DFT results

Calculations on an O vacancy with added H near the interface of amorphous Al2O3 on amorphous InGaZnO4 (6.4 Å into the amorphous InGaZnO4 from interface 1) with HSE06 (remark: one site in one model; shallow levels aren't counted; the passivant doesn't stay bonded at the defect; includes a wider rearrangement of the stack) yield an only stable charge state within the gap of amorphous InGaZnO₄ of 3 e. Calculations on interstitial H near the interface of amorphous SiO2 on amorphous InGaZnO4 (0.6 Å into the amorphous SiO2 from interface 2, bonded to 1 O at charge +1, bonded to 1 In + 1 Zn at charge -1) with r2SCAN (remark: one site in one model; shallow levels aren't counted) yield an only stable charge state within the gap of amorphous InGaZnO₄ of 1 e.